First-principles data

[PBEsol] SiO2(101) (α-cristobalite, 4.9 single silanols/nm²), band of the antisymmetric O-H stretch of hydrogen-bonded OH2 bonded to La (one mode per cell) at the reacting site before the step La-O-H* + HfCl4 → La-O-HfCl3* + HCl (earlier: LaCp3 binds at O-H and loses Cp as CpH, then H2O replaces the grafted group's Cp with OH, releasing CpH (twice)), 1.6 nm² surface cell (remark: other bonds also changed, which the equation doesn't show): mean length of the stretching bonds = 0.987 Å
[rev-vdW-DF2] clean Ru(0001) surface, band of the symmetric C-H stretch of CH3 bonded to O (one mode per cell) at the reacting site before the step OMe* → H2C=O* + H* (earlier: OMe is adsorbed alone), 1.0 nm² surface cell: mean length of the stretching bonds = 1.102 Å
[PBEsol] uncovered AlAs(110) surface, band of the C-C stretch of CH3 bonded to C (mixed with the rock of CH3 bonded to C; the higher in wavenumber of 2 such; 2 modes per cell) at the reacting site after the step AsH2C(CH3)3(g) → AsHC(CH3)3* + H* (at two bonded surface atoms (bare Al and bare As)), 1.4 nm² surface cell (remark: the product may have lower forms): mean length of the stretching bonds = 1.522 Å
[r2SCAN+rVV10] hydroxylated α-Al2O3(0001), with 15.3 bridging OH per nm², band of the antisymmetric C-H stretch of CH3 bonded to Si (4 modes per cell) at the reacting site before the step O-H* + O-SiMe2(NMe2)* → (O)2SiMe2* + HNMe2 (earlier: SiMe2(NMe2)2 binds at O-H and loses NMe2 as HNMe2), 1.4 nm² cell: mean length of the stretching bonds = 1.095 Å, Cartesian force constant between the bond's two atoms (along the bond) = 30.0 eV/Å²
[rev-vdW-DF2] H-passivated Ge(111) surface with one H bonded to each top-layer Ge, band of the antisymmetric C-H stretch of CH3 bonded to N (the higher in wavenumber of 2 such; 3 modes per cell) at the reacting site after the step Ge-H* + Hf(NMe2)4 → Ge-Hf(NMe2)3* + HNMe2, 1.2 nm² surface cell (remark: the product may have lower forms): mean length of the stretching bonds = 1.100 Å
[r2SCAN+rVV10] amorphous InGaZnO4 surface carrying 6.9 × 10¹⁴ OH/cm², band of the O-H stretch of hydrogen-bonded OH bonded to Ga and In (the higher in wavenumber of 2 such; one mode per cell) at the reacting site before the step O-SiH2(NEt2)* + H2O → O-SiH2(OH)* + HNEt2 (earlier: SiH2(NEt2)2 binds at O-H and loses NEt2 as HNEt2), 1.2 nm² surface cell (remark: one small patch, and a learned potential made the glass): mean length of the stretching bonds = 0.981 Å, Cartesian force constant between the bond's two atoms (along the bond) = 41.0 eV/Å², hydrogen-bond length from H to O = 1.84 Å
[r2SCAN+rVV10] hydroxylated monoclinic HfO2(-111) slab carrying 2.3 bridging and 2.3 terminal OH groups per square nanometer, band of the C-C stretch of CH bonded to two C and Hf (mixed with the bend of CH bonded to two C and Hf; the higher in wavenumber of 2 such; 4 modes per cell) at the reacting site after the step O-H* + HfCp2Cl2 → O-Hf(C5H5)2Cl* + HCl, 1.3 nm² surface cell (remark: the product may have lower forms): mean length of the stretching bonds = 1.415 Å, Cartesian force constant between the bond's two atoms (along the bond) = 29.1 eV/Å², share of the named motion in the band = 80 %
[PBEsol] β-phase Si3N4 (0001) surface with areal densities of 6.0 NH2/nm² and 6.0 NH/nm², band of the N-C stretch of CH3 bonded to N (mixed with the C-C stretch of CH3 bonded to C; the lower in wavenumber of 2 such; one mode per cell) at the reacting site before the step N-Hf(NH2)(NEtMe)2* + NH3 → N-Hf(NH2)2(NEtMe)* + HNEtMe (earlier: Hf(NEtMe)4 binds at N-H and loses NEtMe as HNEtMe, then NH3 replaces the grafted group's NEtMe with NH2, releasing HNEtMe), 1.5 nm² surface cell: mean length of the stretching bonds = 1.445 Å
[PBEsol] (110)-oriented silicon with hydrogen surface termination outside the reaction site, band of the symmetric Ge-H stretch of GeH3 bonded to Ge (one mode per cell) at the reacting site after the step GeH4(g) → GeH3* + H* (at two bonded surface atoms (bare Ge and bare Ge)), 1.3 nm² surface cell (remark: the product may have lower forms): mean length of the stretching bonds = 1.539 Å
[PBEsol] clean Mo(110) surface, band of the Mo-C stretch of CH3 bonded to Mo and Si (mixed with the skeletal bend at Si bonded to three C and three Mo; one mode per cell) at the reacting site after the step SiHMe3 → SiMe3* + H*, 1.1 nm² surface cell (remark: the product may have lower forms): mean length of the stretching bonds = 2.546 Å
[rev-vdW-DF2] W(110)-(2×1)-O with O in threefold hollows at half-monolayer coverage, band of the W-O stretch of O bonded to Hf and three W (mixed with the Hf-O stretch of O bonded to Hf and three W; Hf-O stretch of O bonded to Hf and two W; the highest in wavenumber of 3 such; one mode per cell) at the reacting site after the step HfCl4 → HfCl3* + Cl*, 1.1 nm² surface cell (remark: the product may have lower forms): mean length of the stretching bonds = 2.124 Å